Simulation summary

gaseous CaF⁻ (singlet, anion of: calcium monofluoride) was studied in ωB97X-D3(BJ), where its interatomic distance d(Ca-F) equals 2.033 angstrom.